crystal & space group & case & theory & remark & result \\
\hline
bimolecular gas-phase exchange SiF$_{4}$ + SiH$_{2}$I$_{2}$ → SiF$_{3}$I + SiH$_{2}$FI & - & - & transition-state theory with Eckart tunneling on CCSD(T)//ωB97X-D3(BJ) & not checked against measurements; its basis overbinds saddles with such heavy atoms, so the barrier is probably too low & log10 k at 100 °C (high-pressure limit, k in cm³ molecule⁻¹ s⁻¹) -39.8; log10 k at 200 °C (high-pressure limit, k in cm³ molecule⁻¹ s⁻¹) -34.4; log10 k at 300 °C (high-pressure limit, k in cm³ molecule⁻¹ s⁻¹) -30.8; log10 k at 400 °C (high-pressure limit, k in cm³ molecule⁻¹ s⁻¹) -28.3 \\
monoclinic HfO2 & P21/c & Sc on Hf's site next to Ta on Hf's site, charge +1, spin 1/2, about C1 symmetry, nucleus: Ta with 7 O at 1.94 to 2.23 Å, part of the defect, 5.35 Å from the atom with the most spin & PBEsol on HSE06 geometries & transition-metal guests' couplings missed their lab check; the PAW potential made test molecules' isotropic parts too large; the isotropic part lacks core polarization & ¹⁸¹Ta isotropic hyperfine constant a -0.35 MHz \\